{"compound": "layered hexagonal Al0.75Sc0.25N alloyed with B (4.17% of the cation sublattice), flat layers imposed", "system": "unstressed, disorder represented by a single Al34Sc12B2N48 quasirandom cell", "method": "LDA", "remark": "not checked against measurements", "relative energy with respect to the wurtzite phase [meV per formula unit]": 90.2}
{"compound": "ZB AlN containing 4.17% zinc and 2.08% vanadium (cation basis)", "system": "unstressed, disorder represented by a single Al45Zn2VN48 quasirandom cell", "method": "r2SCAN", "remark": "not checked against measurements", "relative energy with respect to the wurtzite phase [meV per formula unit]": 54.5}
{"compound": "GaN in the flat-layer P6_3/mmc-type hexagonal structure (planarity imposed), with Ca on 4.17% and Ti on 4.17% of cation sites", "system": "unstressed, disorder represented by a single Ga44Ca2Ti2N48 quasirandom cell", "method": "HSE06 on r2SCAN+rVV10 geometries", "remark": "not checked against measurements", "relative energy with respect to the wurtzite phase [meV per formula unit]": 426.3}
{"compound": "zinc blende GaN with Zn on 4.17% of the cation sites and Ti on 4.17% of the cation sites", "system": "stress-free, one quasi-random Ga44Zn2Ti2N48 cell", "method": "HSE06 on r2SCAN+rVV10 geometries", "remark": "not checked against measurements", "relative energy with respect to the wurtzite phase [meV per formula unit]": 27.4}
{"compound": "layered hexagonal ZnO alloyed with Be (33.3% of the cation sublattice), flat layers imposed", "system": "unstressed, disorder represented by a single Zn32Be16O48 quasirandom cell", "method": "r2SCAN+rVV10", "remark": "not checked against measurements", "relative energy with respect to the wurtzite phase [meV per formula unit]": 208.8}
{"compound": "zinc blende GaN with Mg on 4.17% of the cation sites and Si on 4.17% of the cation sites", "system": "stress-free, one quasi-random Ga44Mg2Si2N48 cell", "method": "r2SCAN", "remark": "not checked against measurements", "relative energy with respect to the wurtzite phase [meV per formula unit]": 21.6}
{"compound": "layered hexagonal (held flat) AlN with In on 8.33% of the cation sites", "system": "stress-free, one quasi-random Al44In4N48 cell", "method": "HSE06 on r2SCAN+rVV10 geometries", "remark": "not checked against measurements", "relative energy with respect to the wurtzite phase [meV per formula unit]": 265.7}
{"compound": "GaN in the flat-layer P6_3/mmc-type hexagonal structure (planarity imposed), with Li on 8.33% and Nb on 8.33% of cation sites", "system": "unstressed, disorder represented by a single Ga40Li4Nb4N48 quasirandom cell", "method": "HSE06 on r2SCAN+rVV10 geometries", "remark": "not checked against measurements", "relative energy with respect to the wurtzite phase [meV per formula unit]": 267.0}